Calculated properties

Compound; Space group; Case; Theory; Result; observed
tetragonal Li4NH; I41/a; +2% (100) biaxial strain, out-of-plane dimension fixed; revPBE+D3(BJ); theoretical band gap 2.21 eV; -
Pt2SiGe; Pmc21; -; GGA-PBEsol; density of states within about 0.2 eV of the Fermi level 0.232 states/eV per atom; -
trigonal Ta3Nb3V2N8; P3m1; under uniaxial strain of -1% in the [11-20] direction; GGA-PBE; theoretical band gap 0.00 eV; -
B1 SrS; -; at 1.5 GPa; r²SCAN; "hole mass (harmonic mean over directions) 0.550 m_e; melting point 2922 K"; SrS (cubic, Fm-3m) at ambient pressure: melting point = 2226 °C
monoclinic SnSi2O6; C2; under uniaxial strain of -2% in the [001] direction; GGA-PBEsol; "hole mass (harmonic mean over directions) 2.815 m_e; energy relative to the unstrained cell 1.256 meV/atom; uniaxial stress, positive in tension -1.234 GPa"; -
orthorhombic MoMn; Cmmm; -; GGA-PBE; formation energy 0.12 eV per atom; -
tetragonal NiAl2; I4/mmm; -; GGA-PBEsol; volume 13.1 Å³ per atom; -
hexagonal SnSiO4; P63mc; -; SevenNet-0+D3(BJ) (machine-learned potential); formation energy -2.02 eV per atom; -